Computed values

According to MS2, body-centered tetragonal indium has a N(E) within ~0.2 eV of EF of 0.458 states/eV per atom and a mean Fermi speed of 14.94 10⁵ m/s.
According to GGA-PBE, the rock-salt hafnium nitride (001) surface [No. 225] (9.1 Å thick film) has a N(E) within ~0.2 eV of EF of 0.456 states/eV per atom.
At the rVV10 level, TiS2 (titanium disulfide) [No. 164] shows a N(E) within ~0.2 eV of EF of 0.175 states/eV per atom and a mean Fermi speed of 3.294 10⁵ m/s.
At the LDA level, Ni3Sn [No. 59] (remark: doubtful) shows a N(E) within ~0.2 eV of EF of 0.611 states/eV per atom.
At the PW91 level, the Ti6GaAl5 (001) surface [No. 12] (17.8 Å thick film) shows a N(E) within ~0.2 eV of EF of 0.916 states/eV per atom.
At the GGA-PBEsol level, TiNiSi2 [Pmn21] shows a N(E) within ~0.2 eV of EF of 0.370 states/eV per atom.
At the r²SCAN level, the Ru2Pt (110) surface [No. 12] (5.2 Å thick film) shows a N(E) within ~0.2 eV of EF of 1.277 states/eV per atom.
According to LDA, the (001) facet of CdO (cadmium oxide) [No. 225] (9.4 Å thick film) has a N(E) within ~0.2 eV of EF of 0.174 states/eV per atom.
According to GGA-PBE, the NiAl4 (001) surface [No. 87] (3.9 Å thick film) (remark: doubtful) has a N(E) within ~0.2 eV of EF of 0.734 states/eV per atom.
At the GGA-PBEsol level, the face-centered cubic palladium (001) surface (13.6 Å thick film) shows a N(E) within ~0.2 eV of EF of 2.160 states/eV per atom.
At the GGA-PBE level, HfZrTiN3 [No. 44] shows a N(E) within ~0.2 eV of EF of 0.397 states/eV per atom.
At the r²SCAN level, the Hf3Ge2 (100) surface [No. 127] (10.6 Å thick film) shows a N(E) within ~0.2 eV of EF of 0.736 states/eV per atom.